First-principles data

[optB86b-vdW on r²SCAN geometries] C₂SiTi₃ (space group P6₃/mmc, hexagonal), Taᵢ center (remark: not checked against measurements; it pushes an atom of Ti off its site): solution energy (against bulk Ta) = 2.58 eV
[PBE0-D3(BJ) on r²SCAN+rVV10 geometries] Si-rich a-SiN:H with 13 at.% H (Si₅₂N₅₆H₁₆ model), one HF molecule, most favorable site in one cell, center to nearest glass atom 2.29 Å before insertion, shortest contact after insertion 1.62 Å for H–N (remark: not checked against measurements; the glass is a bond-switching model; for the intact gas, which may also react with the glass): solution energy (from the free gas, negative if bound) = -0.69 eV
[HSE06 on r²SCAN geometries] an extra Co atom in organosilicate glass (SiCOH) with CH2 as a quarter of its bridges, charge +2, Fermi level at mid-gap, mean over cells' lowest sites (remark: not checked against measurements; the glass is a bond-switching model): solution energy (against a free Co atom) = 0.42 eV
[RPBE on r²SCAN geometries] TiTaN2 (space group I41/amd), interstitial Mn, an ordered alloy (remark: not checked against measurements): solution energy (against bulk Mn) = 5.52 eV
[HSE06 on r²SCAN geometries] single Co interstitial in low-density amorphous SiO₂, charge state 0, ground-state site in each structural model, averaged over models (remark: not checked against measurements; the glass is a bond-switching model): solution energy (against a free Co atom) = -0.33 eV
[PBEsol on r²SCAN geometries] MoP (space group P-6m2, hexagonal), Fe_P center, rich limits from the elemental reference phases or the onset of spontaneous vacancy formation, neglecting secondary compound phases (remark: not checked against measurements): solution energy (Mo-rich, Fe from bulk Fe) = 1.84 eV, solution energy (P-rich, Fe from bulk Fe) = 3.37 eV
[optB86b-vdW on r²SCAN geometries] NNb₂ (space group P-31m, trigonal), Ti_Nb center (remark: not checked against measurements): solution energy (against bulk Ti and bulk Nb) = -0.73 eV
[optB86b-vdW on r²SCAN geometries] Ta2C (space group P-3m1), K on Ta's site (remark: not checked against measurements): solution energy (against bulk K and bulk Ta) = 7.37 eV
[HSE06 on r²SCAN geometries] an extra Pt atom in amorphous HfO2, charge +2, Fermi level at mid-gap, mean over cells' lowest sites (remark: not checked against measurements; a learned potential made the glass; the glass settled further in some cells): solution energy (against a free Pt atom) = -2.63 eV
[optB86b-vdW on r²SCAN geometries] AuAl2 (space group Fm-3m), Ru on Al's site, rich limits set by the pure elements or spontaneous vacancies, ignoring other compounds (remark: not checked against measurements): solution energy (Au-rich, Ru from bulk Ru) = 1.53 eV, solution energy (Al-rich, Ru from bulk Ru) = 2.19 eV
[r2SCAN] an extra Co atom in amorphous Ge2As3Se5, charge -1, Fermi level at mid-gap, mean over cells' lowest sites (remark: not checked against measurements; a learned potential made the glass; the guest binds to a flaw of the glass in some cells): solution energy (against bulk Co) = 0.31 eV, solution energy (against a free Co atom) = -4.31 eV
[optB86b-vdW on r²SCAN geometries] Ni₂Si (space group Pnma, orthorhombic), Be_Ni center, most favorable crystallographically distinct site, rich conditions limited only by the pure elements or spontaneous vacancies, no other intermetallics or compounds included (remark: not checked against measurements): solution energy (Ni-rich, Be from bulk Be) = 0.84 eV, solution energy (Si-rich, Be from bulk Be) = 0.04 eV
[PBEsol on r²SCAN geometries] NiSi₂ (space group Fm-3m, cubic), Ca_Ni center (remark: not checked against measurements): solution energy (against bulk Ca and bulk Ni) = 5.42 eV
[r2SCAN] Mo3Si (space group Pm-3n), Al on Si's site, rich limits set by the pure elements or spontaneous vacancies, ignoring other compounds (remark: not checked against measurements): solution energy (Mo-rich, Al from bulk Al) = -1.10 eV, solution energy (Si-rich, Al from bulk Al) = 0.22 eV
[DD-PBE0 on r²SCAN geometries] additional molybdenum atom in the amorphous TeO₂ matrix, charge +2, Fermi level at the gap centre, ⟨lowest-energy site⟩ averaged over the simulation cells (remark: not checked against measurements; a learned potential made the glass): solution energy (against a free Mo atom) = -6.38 eV
[r2SCAN] NTi₂ (space group P4₂/mnm, tetragonal), Bi_Ti center (remark: not checked against measurements): solution energy (against bulk Bi and bulk Ti) = 5.66 eV